Calculated properties

When hexagonal Na3Ba3Sb2Bi (P-62m) (+3.6% shear strain between [11-20] and [0001]) is calculated with DFT-r2SCAN, the hole mass (harmonic mean over directions) is 0.286 m_e, the energy relative to the unstrained cell is 3.427 meV/atom and the shear stress is 0.845 GPa.

When Pb2AlTaO6 (P4/mmm) is calculated with DFT (LDA), the hole mass (harmonic mean over directions) is 0.447 m_e.

We ran DFT-PBEsol on BaSrCdP2 (Cmc21) (on the lattice of BaSrZnP2) and found that its hole mass (harmonic mean over directions) is 0.330 m_e.

We ran DFT-PBEsol on Zn2TiTe4 (I-42m) (remark: doubtful: the gap is so narrow that the bands may be inverted) and found that its hole mass (harmonic mean over directions) is 0.458 m_e.

We ran DFT-PBEsol on CdAl4Sb4Se (R3m) and found that its hole mass (harmonic mean over directions) is 0.187 m_e.

When orthorhombic MgZn3Se2Te2 (Pmm2) is calculated with TASK, the hole mass (harmonic mean over directions) is 0.430 m_e.

When trigonal In3GaSe4 (P3m1) (-2.4% uniaxial strain along [11-20]) is calculated with rev-vdW-DF2 (remark: doubtful: the gap is so narrow that the bands may be inverted), the hole mass (harmonic mean over directions) is 0.103 m_e.

When orthorhombic BaMg3O4 (Cmmm) is calculated with r2SCAN+rVV10, the hole mass (harmonic mean over directions) is 1.052 m_e.

When monoclinic C6H3Cl3 (C2/c) (-2.4% biaxial strain in the (001) plane) is calculated with PBEsol+D3(BJ), the hole mass (harmonic mean over directions) is 2.086 m_e.

We ran DFT-PBEsol on monoclinic Pb3ZrTiSnO9 (Cm) and found that its hole mass (harmonic mean over directions) is 0.688 m_e.

We ran mBJ on orthorhombic AgAu3In4O8 (Imm2) (remark: doubtful) and found that its hole mass (harmonic mean over directions) is 0.705 m_e.

When monoclinic C10H6Ga2F4N4 (C2/m) is calculated with HSE06+D3 (remark: doubtful), the hole mass (harmonic mean over directions) is 2.890 m_e.

When monoclinic C4H2N4S4 (C2/c) is calculated with rVV10 (remark: doubtful), the hole mass (harmonic mean over directions) is 4.190 m_e.

When orthorhombic RbAu2PSe4 (I222) (+2.25% biaxial strain in the (001) plane, other dimensions held) is calculated with rev-vdW-DF2, the hole mass (harmonic mean over directions) is 0.826 m_e.

When tetragonal Cs2ZnGeSe4 (P4/nbm) is calculated with DFT-r2SCAN, the hole mass (harmonic mean over directions) is 0.755 m_e.

We ran SCAN+rVV10 on cubic PbZrS3 (Pm-3m) (remark: doubtful) and found that its hole mass (harmonic mean over directions) is 0.781 m_e.

When monoclinic Mg2CdPbSeTe3 (Pm) is calculated with rSCAN, the hole mass (harmonic mean over directions) is 0.655 m_e.

We ran DFT-r2SCAN on wurtzite-stannite MgCu2SiSe4 (+0.5% uniaxial strain along [010]) and found that its hole mass (harmonic mean over directions) is 0.538 m_e, its energy relative to the unstrained cell is 0.097 meV/atom and its uniaxial stress, positive in tension is 0.327 GPa.

When matlockite-type BaFBr (P4/nmm) is calculated with TPSS, the hole mass (harmonic mean over directions) is 1.103 m_e.

When rhombohedral SbScO3 (R3m) is calculated with OFR2, the hole mass (harmonic mean over directions) is 1.712 m_e.

When BiSbO4 (Cmmm) is calculated with DFT-r2SCAN, the hole mass (harmonic mean over directions) is 0.698 m_e and the median energy of the optical transitions is 6.524 eV.

When orthorhombic C2HCl5 (Pnma) (at 1.5 GPa) is calculated with r2SCAN+D3(BJ), the hole mass (harmonic mean over directions) is 2.719 m_e.

When orthorhombic BTe (Fmm2) (+1.12% shear strain between [010] and [100]) is calculated with DFT-HSE06 (remark: doubtful), the hole mass (harmonic mean over directions) is 0.280 m_e.

We ran r2SCAN+D3(BJ) on triclinic H2InCl5 (P1) (on the lattice of H2GaCl5) and found that its hole mass (harmonic mean over directions) is 1.540 m_e.